r2SCAN meta-GGA run on CrIn3O6 (Ia-3) finished: magnetic moment = 0.00 μ_B/atom
r2SCAN meta-GGA run on Cu3OZr3 (Fd-3m) finished: heat of formation = -0.92 eV per atom
r²SCAN+rVV10 run on AgAl3Ca3Ge2 (P-62m) finished: shear modulus = 54 GPa, Young's modulus E = 127 GPa
r²SCAN+rVV10 run on C3S8 (P-1) finished: B0 = 14 GPa